Simulation summary

Formula & Symmetry & System & Method & Remark & net magnetic moment μ [Bohr magnetons per atom] & lab value \\
\hline
Fr2CuCl5 & P4/mmm & +0.75% biaxial strain in the (001) plane & PBEsol & doubtful: the k-mesh, or the interpolation on it, may be too coarse & 0.09 & - \\
MnGaAl$_3$ & #74 & FM spin arrangement & SOGGA & - & 0.11 & - \\
Ba$_2$CoPO$_6$ & #225 & FM spin arrangement & TASK & - & 0.40 & - \\
BaFe$_4$O$_7$ & #176 & under uniaxial strain of +2.25% in the [1$\bar{1}$00] direction, other dimensions fixed & r2SCAN & not the ground state & 1.67 & - \\
Mn$_6$Ga$_2$Al & #12 & - & r2SCAN & - & 2.38 & - \\
TlMnF3 & Pm-3m & - & EV93 & - & 0.00 & - \\
Ni4Au3 & I4/mmm & - & HSE06 & - & 0.41 & - \\
U3O8 & Cmmm & +2.25% biaxial strain in the (010) plane & HISS & - & 0.18 & - \\
VSn$_3$S$_4$Te$_4$ & #5 & - & HSE06 & - & 0.14 & - \\
Fe$_7$Pt & #65 & - & SCAN & - & 2.35 & - \\
Co$_4$PtCu & #174 & - & PBEsol & - & 1.20 & - \\
α-Fe$_2$O$_3$ & - & at a pressure of 5 GPa & PBEsol & - & 0.40 & Fe2O3 (α (hematite), R-3c) at ambient pressure: saturation moment per atom 0.002 μB (in a saturating field, along perpendicular to [111], weak ferromagnetic moment of canted antiferromagnet) \\
MnRh$_5$Co$_2$ & #139 & - & HSE06 & - & 1.36 & - \\
Mn$_4$Pt$_5$ & #139 & - & SOGGA11 & - & 1.75 & - \\
beta-NiC$_2$O$_4$ & - & - & r2SCAN & - & 0.00 & - \\
MnC18N5H16O4 & P-1 & +1.5% uniaxial strain along [001] & rVV10 & doubtful: the cell isn't fully relaxed & 0.09 & - \\
VAu4 & C2/m & +1.2% shear strain between [010] and [100] & HSE06 & - & 0.00 & unstrained VAu4 (I4/m): saturation moment per atom 0.2 μB (approximate, one of several experimental values) \\
BaMoWO$_6$ & #149 & - & MVS & - & 0.22 & - \\
RhCo & Pm-3m & - & vdW-DF-cx & - & 1.48 & - \\
CuCrO$_2$ & #194 & spin-parallel state & PBEsol+SOC & - & 0.75 & - \\
Co$_2$Cu$_3$Ni$_3$ & #6 & - & PBEsol & - & 0.58 & - \\
MnIrCoPb & F-43m & - & LDA (VWN) & - & 1.26 & - \\
Co2PdNi3 & P2/m & - & LDA & - & 0.94 & - \\
Fe$_2$Sn & #164 & - & r2SCAN & - & 1.61 & - \\